bare Ru(0001), (1,3-cyclohexadiene)(p-cymene)ruthenium adsorbed on a full inhibitor layer of aniline (bound by aniline → C6H6N* + ½ H2; 1.9 per nm²), less one molecule per cell,, 1.57 nm² cell / r2SCAN+rVV10 (remark: crowded by its periodic images) / closest approach of the molecule's C to any surface Ru atom 2.15 Å / shortest Ru_mol···Ru_surf contact 2.24 Å / height of the precursor Ru atom above the topmost heavy atom of the undisturbed layer -0.3 Å / net Bader charge on the adsorbed molecule -0.66 e